First-principles data

compound, theory, remark, electronic dielectric constant, static dielectric constant
amorphous Si75Al25 oxynitride with 73% N, r2SCAN+rVV10, a learned potential made the glass, 3.66, 8.46